First-principles data

r2SCAN+rVV10 predicts that SnAsSe3 in P63mc has a bulk elastic modulus of 41 GPa. r2SCAN+rVV10 gives GeS in No. 11 a bulk elastic modulus of 28 GPa. When GeS (alpha-SnS type, Pnma) is measured, the bulk modulus is 40.7 GPa. DFT (r2SCAN) predicts that CrFe<sub>2</sub>B<sub>4</sub> in No. 71 has a bulk elastic modulus of 247 GPa. DFT (r2SCAN) gives Nb<sub>2</sub>MoRh<sub>9</sub> in No. 123 a bulk elastic modulus of 280 GPa. r2SCAN+rVV10 predicts that Y<sub>2</sub>FeC in No. 71 has a bulk elastic modulus of 69 GPa. DFT (r2SCAN) gives Y8MgNi2Al in Imm2 a bulk elastic modulus of 56 GPa. DFT (r2SCAN) gives SrRh<sub>2</sub>Al<sub>10</sub> in No. 63 a bulk elastic modulus of 110 GPa. DFT (r2SCAN) predicts that Nb4SiSb2 in I4/mcm has a bulk elastic modulus of 131 GPa.